Simulation summary

Compound	Symmetry	Method	Result
AgVP$_2$Se$_6$	P1	r2SCAN+rVV10 shifted to the HSE06 gap	refractive index at long wavelengths 2.89; electronic permittivity 8.33; refractive index at 589 nm 3.02; birefringence at long wavelengths 0.494; birefringence at 589 nm 0.912; onset of direct absorption at 1 per μm 1.57 eV
AcZnSbO$_5$	C2/c	r2SCAN shifted to the HSE06 gap	refractive index at long wavelengths 1.91; electronic permittivity 3.66; refractive index at 589 nm 1.95; birefringence at long wavelengths 0.055; birefringence at 589 nm 0.058; Abbe number 38
C$_{24}$H$_{22}$CoN$_8$O$_4$S$_2$	P$\bar{1}$	r2SCAN+rVV10 shifted to the HSE06 gap	refractive index at long wavelengths 1.79; electronic permittivity 3.19; refractive index at 589 nm 1.83; birefringence at long wavelengths 0.268; birefringence at 589 nm 0.305; Abbe number 22
KAuPSe2S	C2/m	r2SCAN+rVV10 shifted to the HSE06 gap	refractive index at long wavelengths 2.45; electronic permittivity 6.00; refractive index at 589 nm 2.72; birefringence at long wavelengths 0.150; birefringence at 589 nm 0.465; onset of direct absorption at 1 per μm 2.08 eV
Li3BaTcN3	R-3	r2SCAN shifted to the HSE06 gap	refractive index at long wavelengths 3.03; electronic permittivity 9.16; refractive index at 589 nm 3.02; birefringence at long wavelengths 0.146; birefringence at 589 nm 0.047; onset of direct absorption at 1 per μm 1.43 eV
Y$_2$Cr$_2$O$_7$	I4$_1$/a	r2SCAN+U shifted to the HSE06 gap	refractive index at long wavelengths 2.46; electronic permittivity 6.06; refractive index at 589 nm 2.89; birefringence at long wavelengths 0.002; birefringence at 589 nm 0.015; onset of direct absorption at 1 per μm 2.27 eV
UTl₂NaSe₄	P2/m, #10	r2SCAN+rVV10 shifted to the HSE06 gap	refractive index at long wavelengths 2.85; electronic permittivity 8.13; refractive index at 589 nm 3.37; birefringence at long wavelengths 0.470; birefringence at 589 nm 0.553; onset of direct absorption at 1 per μm 1.45 eV
Tl$_2$CaUSe$_4$	P2/m	r2SCAN+rVV10 shifted to the HSE06 gap	refractive index at long wavelengths 2.54; electronic permittivity 6.47; refractive index at 589 nm 2.74; birefringence at long wavelengths 0.114; birefringence at 589 nm 0.126; onset of direct absorption at 1 per μm 2.39 eV
LiSrLaTeO$_6$	F$\bar{4}$3m	r2SCAN shifted to the HSE06 gap	refractive index at long wavelengths 1.93; electronic permittivity 3.72; refractive index at 589 nm 1.96; Abbe number 47; onset of direct absorption at 1 per μm 5.71 eV; calculated onset above band gap 0.18 eV
NiSbBO₅	C2/c, #15	r2SCAN+U shifted to the HSE06 gap	refractive index at long wavelengths 1.90; electronic permittivity 3.61; refractive index at 589 nm 1.93; birefringence at long wavelengths 0.080; birefringence at 589 nm 0.089; Abbe number 40
Rb$_4$K$_3$O$_2$I$_3$	Immm	r2SCAN+rVV10 shifted to the HSE06 gap	refractive index at long wavelengths 1.71; electronic permittivity 2.94; refractive index at 589 nm 1.79; birefringence at long wavelengths 0.025; birefringence at 589 nm 0.053; onset of direct absorption at 1 per μm 2.43 eV
AgPtF$_6$	C2/c	r2SCAN shifted to the HSE06 gap	refractive index at long wavelengths 2.30; electronic permittivity 5.27; refractive index at 589 nm 2.75; birefringence at long wavelengths 0.645; birefringence at 589 nm 1.058; onset of direct absorption at 1 per μm 1.62 eV